DFT results

1. 1T-chromium disulfide: r2SCAN+rVV10 maximum local moment m_max 2.43 Bohr magnetons, Js 0.48 T, Fermi-level spin polarization magnitude 70 %, ferromagnetic stabilization energy relative to the lowest competing magnetic order 45 meV per magnetic atom
2. O₆SnV₂ (space group C2/m): r2SCAN+U maximum local moment m_max 0.77 Bohr magnetons, Js 0.00 T, ferromagnetic stabilization energy relative to the lowest competing magnetic order -22 meV per magnetic atom